First-principles data

LDA predicts that cubic WRuCo4 [F-43m] (remark: doubtful) has an enthalpy of formation of -0.03 eV/atom.
PBEsol predicts that orthorhombic InNbCl5 [Imma] has an enthalpy of formation of -1.11 eV/atom.
PBEsol gives orthorhombic Ca2Pt2Li [Immm] an enthalpy of formation of -0.78 eV/atom.
AM05 gives Mg8SSe7 [P3m1] (remark: doubtful: it includes the strain energy of another functional's geometry) an enthalpy of formation of -1.23 eV/atom.
LDA gives monoclinic C4H6Te4 [P2_1/c] (remark: doubtful: it includes the strain energy of another functional's geometry) an enthalpy of formation of 0.21 eV/atom.
MS0 gives monoclinic Au3AgBi2In2 [Cm] (remark: doubtful: it includes the strain energy of another functional's geometry) an enthalpy of formation of -0.05 eV/atom.
PBEsol predicts that cubic La3CdO [Pm-3m] has an enthalpy of formation of -1.35 eV/atom.
r²SCAN predicts that monoclinic Ag2CdSiSe2Te2 [Pm] has an enthalpy of formation of -0.31 eV/atom.